Formula, Space group, Functional, Result
HgMoSe2 (mercury molybdenum selenide), P-6m2, r²SCAN+rVV10, shear modulus 20 GPa; Young's modulus 51 GPa
ScHf4TaO12 (scandium hafnium tantalum oxide), Cmm2, DFT-r2SCAN, adsorption energy of CO by r2SCAN -0.64 eV